Task: estimate the r2SCAN+rVV10 result for triclinic C₁₃H₁₇NO₄ (#2).
Answer: heat of formation -0.33 eV/atom

Task: estimate the r2SCAN result for monoclinic Nd₂Ni₅B₄ (#12).
Answer: reflectance at a wavelength of 450 nm 46 %, reflectance at a wavelength of 550 nm 46 %, reflectance at a wavelength of 633 nm 53 % and reflectance at a wavelength of 650 nm 54 %

Task: estimate the r2SCAN result for orthorhombic MgPd₂Ga (#63).
Answer: DOS at EF 0.35 per eV per atom

Q: What does r2SCAN give for NdCd (Pm-3m)?
A: The average Bader charge of Nd is 1.15 e and the average Bader charge of Cd is -1.15 e.